Simulation summary

Within HSE06, a neutral Cu-on-Al antisite (next to 3 Ag and 9 Al) in Ag3Cu2Al3 (P3m1) (32-atom cell, from the pure elements) (remark: doubtful: it includes the strain energy of another functional's geometry) is found to have a ΔEf of -0.27 eV.